DFT results

TiY2Ge2 (space group P4/mbm) | r2SCAN meta-GGA | density of states at the Fermi energy 0.44 per eV per atom
TlSr2N (space group Cmcm) | r2SCAN+rVV10 | density of states at the Fermi energy 0.40 per eV per atom
AuPdSrGe2 (space group I-4m2) | r2SCAN meta-GGA | density of states at the Fermi energy 0.44 per eV per atom
Cu3Mn (space group I4/mmm) | r2SCAN meta-GGA | density of states at the Fermi energy 0.26 per eV per atom
In3Au2Y3 (space group P-62m) | r2SCAN meta-GGA | density of states at the Fermi energy 0.44 per eV per atom
Y5Ir2Ga (space group I4/mcm) | r2SCAN meta-GGA | density of states at the Fermi energy 0.86 per eV per atom
Al8Sc3La (space group P3m1) | r2SCAN meta-GGA | density of states at the Fermi energy 0.56 per eV per atom
AuAg (space group Pmma) | r2SCAN meta-GGA | density of states at the Fermi energy 0.25 per eV per atom
Fr2KC2O6 (space group C2/m) | r2SCAN meta-GGA | density of states at the Fermi energy 0.84 per eV per atom
Zn6Ni5 (space group Immm) | r2SCAN meta-GGA | density of states at the Fermi energy 0.46 per eV per atom
InPt4La (space group Cmmm) | r2SCAN meta-GGA | density of states at the Fermi energy 0.32 per eV per atom
Y2CoRh (space group Amm2) | r2SCAN meta-GGA | density of states at the Fermi energy 0.35 per eV per atom